Simulation summary

At the hybrid DFT (HSE06) level, Os on C's site in C in Fd-3m (charge -1, spin 1/2, about C3v symmetry, nucleus: C with 3 C at 1.49 to 1.52 Å and 1 Os at 1.85 Å, 1.85 Å from the atom with the most spin, mean of 3 alike) shows an isotropic ¹³C hyperfine coupling constant of -3.27 MHz, a dipolar ¹³C hyperfine coupling constant T (A∥ = a_iso + 2T) of 2.23 MHz, a Voronoi spin population of the atom of 0.032 electrons and a spin-up minus spin-down p occupation in the atom's PAW sphere of 0.006 electrons.
At the rev-vdW-DF2 on r²SCAN+rVV10 geometries level, one Br atom on free-standing pristine graphene (remark: barely checked against measurements; may not be converged) shows an atomic binding energy at the strongest binding site (free-atom reference, exothermic positive) of 0.86 eV and an energy relative to ½ Br2, at its deepest site of 0.37 eV.
According to DFT (r2SCAN), an O atom (bonded to 3 Zn; 3.04 Å from the defect) at interstitial H (charge -1; as a hydroxyl; nearest metals Zn at 2.1 Å, Zn at 2.3 Å, Zn at 2.4 Å, In at 2.5 Å and In at 2.7 Å) in In-Ga-Zn oxide (amorphous, 2:1:3 metal atomic ratio) (remark: such values missed their lab check; a learned potential made the glass; the structure isn't a minimum in HSE06; metals trap two of the electrons, and in HSE06 such forms are almost never as stable as charge +1; includes a lasting rearrangement of the glass) has a C_Q (e²qQ/h) of ¹⁷O of 4.73 MHz and a quadrupole asymmetry parameter η of 0.48.
According to RPBE//r²SCAN+rVV10, the reaction GeH3* → GeH2* + H* (decomposition of an adsorbed fragment; the group's H moves to a surface Si atom that is two bonds from its site) at the two atoms of one dimer (Si-GeH3 and Si-H) on Si(001)-2×1 surface with a single subsurface Ge atom beneath the reactive site, otherwise clean (2.36 nm² surface cell) (remark: r2SCAN+rVV10 missed its lab check on barriers; a lower path may exist; may be too high, as neighbouring dimers tilt alike at a saddle) has an E_act of 0.82 eV and an E_a,rev of 0.20 eV.
According to hybrid DFT (HSE06), the complex formed by substitutional silicon on the yttrium site and a missing oxygen atom in bixbyite yttria (charge +2, spin 1/2, on the Y site with 6 O at a mean 2.28 Å, about C1 symmetry, nucleus: Y with 5 O at 2.20 to 2.51 Å, 4.01 Å from the atom with the most spin) (remark: hardly checked against measurements for such a metal; the orbital term is left out, and may be large; the isotropic part lacks core polarization) has a ⁸⁹Y principal hyperfine coupling constant (smallest in magnitude) of -58.1 MHz, an intermediate-magnitude principal value of the ⁸⁹Y hyperfine tensor of -58.6 MHz and a ⁸⁹Y hyperfine A-tensor eigenvalue of largest magnitude of -74.6 MHz.
According to PBEsol on r²SCAN geometries, the Al recoil in cubic aluminum arsenide (AlAs) in F-43m, no. 216 (E_PKA = 24.8 eV, single run, coordination 4 As, 144-atom box, 0 K, recoil angle ≈3° to [111] and 3° to a PKA-to-neighbor bond vector, impact parameter b = 0.1 Å for As 2.5 Å ahead) (remark: not checked against measurements) has a stored defect energy after relaxation of 9.51 eV.
According to HISS, the complex formed by substitutional vanadium on the silicon site and a missing carbon atom in 4H-silicon carbide (hexagonal-site C plus hexagonal-site Si, spin moment 2 μB at q = +1, 1 μB at q = 0) (remark: the spin is unsure; such values missed their lab check) has an emission FWHM at 0 K for electron capture in charge state +1 of 0.37 eV and an emission linewidth at 0 K for hole capture by the 0 charge state of 0.41 eV.
According to transition-state theory on ωB97M-V//r²SCAN+rVV10, the reaction GeH3Cl(g) → GeH3* + Cl* (dissociative adsorption) at neighbouring atoms of two dimers in one row (bare Si and bare Si) on otherwise hydrogen-covered silicon (001)-(2×1) surface (2.36 nm² surface cell) (remark: r2SCAN+rVV10 missed its lab check on barriers) has a common logarithm of the barrier-crossing frequency per free site, in s⁻¹, from the gas at 1 Torr and 800 °C of 4.4, a common logarithm of the barrier-crossing frequency per free site, in s⁻¹, from the gas at 1 Torr and 1000 °C of 4.1, a log10 of the surface reaction rate constant in s⁻¹, starting from the adsorbed state, at 400 °C of 10.8, a log10 of the surface reaction rate constant in s⁻¹, starting from the adsorbed state, at 600 °C of 11.2, a log10 of the surface reaction rate constant in s⁻¹, starting from the adsorbed state, at 800 °C of 11.4 and a log10 of the surface reaction rate constant in s⁻¹, starting from the adsorbed state, at 1000 °C of 11.6.
At the DFT (r2SCAN) level, an O atom (bonded to 1 In and 2 Ga; 3.10 Å from the defect) at interstitial H (charge -1; as a hydroxyl; nearest metals In at 2.3 Å, Ga at 2.5 Å, Ga at 2.6 Å, Ga at 2.7 Å and Zn at 3.0 Å) in In-Ga-Zn oxide (amorphous, 2:3:1 metal atomic ratio) (remark: not checked against measurements; a learned potential made the glass; metals trap two of the electrons, and in HSE06 such forms are almost never as stable as charge +1; includes a lasting rearrangement of the glass; without the cell's charged background, about 0.2 eV higher per unit of positive charge; with the core hole its sign may differ) shows an initial-state oxygen 1s core-electron binding energy minus its mean value in the film without defects of 0.00 eV and an initial-state O 1s core-level shift (CLS) from the same atom's binding energy in the pristine structure of -0.32 eV.
According to PBEsol on HSE06 geometries, the complex formed by substitutional carbon on the oxygen site and substitutional magnesium on the gallium site in monoclinic gallium(III) oxide (charge 0, spin 1/2, on the O site with 3 Ga at a mean 1.91 Å and the Ga site with 6 O at a mean 2.00 Å, about C1 symmetry, nucleus: Ga with 5 O at 1.97 to 2.08 Å and 1 C at 2.02 Å, 2.02 Å from the atom with the most spin) has a ⁶⁹Ga quadrupolar coupling constant C_Q of -28.7 MHz and a Voronoi spin population of the atom of 0.012 electrons.
According to DFT (r2SCAN), an O atom (bonded to 2 Ga and 1 Zn; 2.91 Å from the defect) at an O vacancy (charge 0; the missing O was bonded to 1 Ga and 2 Zn; nearest metals Ga at 1.5 Å, Zn at 1.5 Å, Zn at 1.8 Å, Ga at 3.1 Å and Zn at 3.2 Å) in amorphous Ga-Zn oxide (Ga:Zn = 1:5) (remark: not checked against measurements; a learned potential made the glass; with the core hole its sign may differ) has an initial-state oxygen 1s core-electron binding energy minus its mean value in the film without defects of 0.08 eV and an initial-state O 1s core-level shift (CLS) from the same atom's binding energy in the pristine structure of -0.15 eV.
At the r²SCAN+rVV10 level, the reaction Si-O + CH3OH → Si-OCH3 + H-O of one molecule with one Si-O bond in P-doped silica glass (PSG, atomic P/Si = 1/8, Si32P4O74 supercell) (one typical bond, r = 1.61 Å, θ(Si–O–Si) = 162°, nearest neighbors of attacked Si: 4 O, of leaving O: 2 Si) (remark: barely checked against measurements; the glass is a bond-switching model; probably about 0.2 eV too low, to judge by coupled cluster on molecules) shows an E_TS (vs. free gas + empty glass) of 1.53 eV and a barrier to reaction from the molecule's energetically most favourable state beside the bond of 2.06 eV.
According to optB88-vdW//rev-vdW-DF2, the dissociation of adsorbed Co(CH2CHCH2)(CO)3 into adsorbed Co(CH2CHCH2)(CO)2 and CO on Si-terminated CoSi2(111) with 8.1 preadsorbed H atoms per nm² (surface cell area 1.49 nm²) (remark: the same calculation in rev-vdW-DF2 missed its lab check on clean surfaces' barriers; the layer has a lower arrangement that the search missed) has an activation energy (E_a) relative to the adsorbed reactant state of 0.21 eV.
According to r²SCAN-D4/SMD//B3LYP-D4, the reaction of the F⁻ anion with Si(OSiH3)F2–OSiH3 (model compound for SiO2) that cleaves the Si–O linkage in water (explicit solvation by 2 further H2O, 1 mol dm⁻³ etchant, by an associative mechanism) (remark: this method missed its lab check) has a G(reactant complex) − G(separated reactants) at 25 °C of 31.0 kJ/mol, a ΔG for forming the first intermediate, an adduct, from the separate reactants at 25 °C of -28.1 kJ/mol, a G_rel(TS2) at 25 °C (Si–O bond making, isolated reactants = 0) of -1.0 kJ/mol, a ΔG of the second intermediate vs. separated reactants (adduct, 25 °C) of -4.2 kJ/mol, a ΔG(separated reactants → TS3) at 25 °C with 2 H transfers in TS3 of 23.8 kJ/mol and a G_rel of the 3rd intermediate (adduct, T = 25 °C, zero at isolated reactants) of 20.1 kJ/mol.
According to r²SCAN+rVV10, a 5-layer stack of H-MoTe2 in AbA CaC AbA BcB CaC stacking (stacking order: bottom → top, anions: uppercase) (remark: not checked against measurements) has a zone-center VBM energy with the top-side vacuum level set to zero of -5.060 eV, a layer-projected weight of the valence band maximum (VBM) on layer 1 from the bottom of 0.00 %, a layer-projected weight of the valence band maximum (VBM) on layer 2 from the bottom of 3 %, a layer-projected weight of the valence band maximum (VBM) on layer 3 from the bottom of 22 %, a layer-projected weight of the valence band maximum (VBM) on layer 4 from the bottom of 52 % and a layer-projected weight of the valence band maximum (VBM) on layer 5 from the bottom of 23 %.
At the hybrid DFT (HSE06) level, an O vacancy near the interface of SiO2 on relaxed Si0.25Ge0.75(001) (0.0 Å into the amorphous SiO2 from interface 1, at a site bonded to 2 Si) (remark: one site in one model; one charge is only metastable; this method missed its lab check) shows a defect transition level above the valence band of Si0.25Ge0.75 for charge -2 → -1, without lattice relaxation after the transition of 0.62 eV, a Franck-Condon shift in the final state of the -2 → -1 charge transition of 0.47 eV and a mass-weighted atomic displacement on charge capture or emission, ΔQ (-1/-2) of 2.7 amu^½ Å.
According to r²SCAN on HSE06 geometries, interstitial H in diamond-cubic Ge in Fd-3m (at the measured lattice, charge 0, spin 1/2, about D3d symmetry, nucleus: Ge with 4 Ge at 2.44 to 2.45 Å, 7.66 Å from the atom with the most spin, mean of 6 alike) (remark: this charge is never the stable one; probably depends on the cell's size) has a Voronoi spin population of the atom of 0.008 electrons.
At the DD-PBE0 on HSE06 geometries level, interstitial Rh in β-Si3N4 in P63/m (charge 0, spin 1/2, about C1 symmetry, nucleus: N with 3 Si at 1.75 to 1.76 Å and 1 Rh at 2.41 Å, 2.41 Å from the atom with the most spin) shows an isotropic ¹⁴N hfcc of 17.4 MHz, a ¹⁴N anisotropic hyperfine constant b (A∥ = a + 2b) of 3.23 MHz, an e²Qq/h (¹⁴N) of -1.57 MHz and a Voronoi spin population of the atom of 0.059 electrons.
According to r²SCAN+rVV10, bilayer CdI2 in antiparallel alignment as it slides from the AbC AcB to the AbC BaC configuration (stacking order: bottom → top, anions: uppercase) (remark: not checked against measurements) has a Δ(V_vac,top − V_vac,bottom) of -4.3 mV, an out-of-plane 2D switchable polarisation (magnitude of ΔP_z/2) of 0.019 pC/m, a binding energy per area between adjacent layers of 11.71 meV/Å^2, a barrier height along the sliding path of 15.95 meV per unit cell, an interlayer slip barrier per unit interface area of 1.026 meV/Å^2 and an interlayer shear strength of 211 MPa.
At the LAK on r²SCAN geometries level, a Zn atom (bonded to 4 O; 4.00 Å from the defect) at an O vacancy (charge +2; the missing O was bonded to 2 In and 2 Zn; nearest metals In at 2.4 Å, In at 2.7 Å, Zn at 2.7 Å, Zn at 2.7 Å and Zn at 2.7 Å) in a-In-Zn-O (cation ratio In:Zn = 1:1) (remark: such values missed their lab check; a learned potential made the glass) shows a ⁶⁷Zn C_Q of 20.5 MHz.
According to PBEsol ΔSCF on r²SCAN+rVV10 geometries, a surface Hf atom (bonded to 6 O, and to O of the adsorbate; 1.8 Å below the adsorbate-free surface's top heavy atom) beside the adsorbed product of the step O-H* + O-Ti(OiPr)3* → (O)2Ti(OiPr)2* + iPrOH (earlier: Ti(OiPr)4 binds at O-H and loses OiPr as iPrOH) on hydroxylated monoclinic HfO2(-111), with 2.3 terminal OH and 2.3 bridging OH per nm² (coverage 0.76 per nm²) (remark: its lab check passed, but had no case like this; the product may have lower forms; less sure for a transition metal in a compound) has a ΔBE(Hf 4f7/2) vs. the substrate peak of 0.05 eV.
At the optB88-vdW//rev-vdW-DF2 level, the reaction CH2C(C)O* → CHC(C)O* + H* on Al/Ru-terminated RuAl(110) (remark: the same calculation in rev-vdW-DF2 missed its lab check) shows an activation energy (E_a) relative to the adsorbed reactant state of 1.29 eV.
According to G0W0@ωB97X-D3(BJ)//ωB97X-D3(BJ), gaseous In(SH) (name: (sulfanyl)indium) (remark: not checked against measurements) has a negative of the energy of occupied level 2 relative to vacuum, counted from the highest, degenerate levels grouped of 9.2 eV, a negative of the energy of occupied level 3 relative to vacuum, counted from the highest, degenerate levels grouped of 12.1 eV, a negative of the energy of occupied level 4 relative to vacuum, counted from the highest, degenerate levels grouped of 13.4 eV, a negative of the energy of occupied level 5 relative to vacuum, counted from the highest, degenerate levels grouped of 21.3 eV, a negative of the energy of occupied level 6 relative to vacuum, counted from the highest, degenerate levels grouped of 24.6 eV and a negative of the energy of occupied level 7 relative to vacuum, counted from the highest, degenerate levels grouped of 24.7 eV.
At the PBE0-D3(BJ)/SMD//B3LYP-D4 level, the silicon nitride wet-etch step in which water, aided by H3PO4, cleaves the Si–N bond of SiF2-NH in the ring cluster model SiF2NH(SiH2NH)3 in aqueous solution (explicit solvation by 3 further H2O, 1 mol dm⁻³ etchant, by an associative mechanism) (remark: this method missed its lab check) shows a relative Gibbs energy of adduct IM7 at 25 °C (separated reactants = 0) of 6.5 kJ/mol, a Gibbs energy of the eighth transition state relative to the separated reactants (H transfer, 25 °C) of 7.9 kJ/mol, a Gibbs energy of the eighth intermediate relative to the separated reactants (adduct, 25 °C) of -0.6 kJ/mol, a Gibbs energy of the ninth transition state relative to the separated reactants (Si-N breaks, 25 °C) of 18.7 kJ/mol and a G(product complex) − G(separated reactants) at 25 °C of -37.5 kJ/mol.
According to r²SCAN ΔSCF, a Ga atom (with a share of the trapped electrons; neighbours O at 1.89, 1.95 and 1.98 Å; nearest metal Ga at 2.64 Å; 1.38 Å from the defect) at an O vacancy (charge 0; the missing O was bonded to 3 Ga; nearest metals Ga at 1.4 Å, Ga at 1.5 Å, Ga at 2.8 Å, Ga at 3.4 Å and Ga at 3.6 Å) in a-Ga-Zn-O (cation ratio Ga:Zn = 2:1) (remark: not checked against measurements; a learned potential made the glass; includes a lasting rearrangement of the glass) has a Ga 2p chemical shift in binding energy, referenced to the average of all Ga sites in the defect-free film of -0.12 eV.
According to r²SCAN with HSE06 band edges, hydrogen at an interstitial site in cubic MgZn3Se4 in P-43m, no. 215 (alloy with ordered site occupancies, growth conditions best suited to forming the defect, μ_H − μ_H(elemental) = -0.71 eV) (remark: a lower state may be missing; not checked against measurements) has a defect formation energy of the +1 charge state for E_F at the valence band edge of 0.56 eV, a defect formation energy of the -1 charge state for E_F at the valence band edge of 4.04 eV and a formation energy (E_F = E_g/2) of 1.88 eV.
At the r²SCAN+rVV10 level, Mn-doped wurtzite ZnO with Mn on 33.3% of cation sites (cell relaxed to zero stress, single Zn32Mn16O48 SQS, lowest-energy polarization inversion path found with no imposed uniformity, 48 f.u.) (remark: not checked against measurements; an electronic state is unsure; a structure has almost no gap, so the k-mesh may be too coarse; its saddle is one of uniform reversal) shows a ferroelectric switching barrier of 71.7 meV per formula unit.
At the r²SCAN+rVV10 level, the band of the symmetric Al-C stretch of CH3 bonded to Al (3 modes per cell) at the reacting site after the step O-SiMe3* + Al2Me6 → O-Al2Me5* + SiMe4 (earlier: SiMe3(NMe2) binds at O-H and loses NMe2 as HNMe2) on hydroxylated α-Al2O3(0001), with 15.3 bridging OH per nm² (1.4 nm² cell) (remark: such values missed their lab check in r2SCAN+rVV10; the product may have lower forms; less sure, as it couples to atoms that were held) shows a lower end of the band's harmonic frequency range of 509 1/cm and a harmonic wavenumber of the highest mode in the band of 547 1/cm.
According to DFT (r2SCAN), O-doped SiGe (F-43m, 7.3×10²⁰ cm⁻³, 3.12% of Si sites substituted) (ordered alloy, periodic neutral dopants on 3m-symmetry sites, pristine r2SCAN cell, no SOC) (remark: not checked against measurements; another form is close in energy, and other methods may prefer it) has a theoretical average position of the impurity-derived gap band with respect to the valence band top of 0.70 eV, a theoretical low-energy edge of the impurity band in the forbidden gap, measured from the VB top of 0.26 eV, a theoretical in-gap impurity band top (VBM = 0) of 0.86 eV, a fractional occupancy f of the in-gap impurity band of 0.0 %, a fraction of the in-gap impurity band localized on O of 5 % and a weight of the in-gap impurity band on the neighbors of O of 44 %.
According to HSE06-D3//r²SCAN+rVV10, OH on GaN(0001) whose topmost Ga atoms carry H at 75% occupancy (coverage 0.95 per nm², reacted: OH2 (with H from the surface, on Ga)) (remark: not checked against measurements; the slab has an unscreened polarization field; other products may be lower) has an adsorption energy of the reacted state relative to the gas-phase molecule (negative if exothermic) of -3.03 eV.
According to RPBE on r²SCAN+rVV10 geometries, a polar Pca2_1 Hf0.5Zr0.5O2(001) slab between the (110) faces of two molybdenum electrodes shorted together (8 cation planes thick, ordered alloy, bcc Mo strained to fit the film, single domain, polarization counted from cubic fluorite, with Sn in place of all the outermost cations at its top interface, at the top electrode) (remark: the same calculation in r2SCAN+rVV10 missed its lab check; an interface reacted; includes any change in the interface's bonding) has a change in the interfacial barrier E_C − E_F on ferroelectric switching (P away from minus toward the electrode) of 0.60 eV.
According to r²SCAN molecular dynamics, the recoil ejection of F from the surface of (0001) surface of ruthenium, initially bare, with 1.3 fluorine atoms added per square nanometer (outermost surface F, 3-fold coordinated to Ru, kicked straight out along the normal, lateral cell area 0.76 nm², 0 K) (remark: this method missed its lab check on differences between elements' cohesive energies; the fragment may still share charge with the slab where its flight was stopped) has a minimum recoil kinetic energy needed to escape the surface of 4.22 eV and a ratio of the recoil energy threshold to the removal energy with atoms held fixed of 1.01.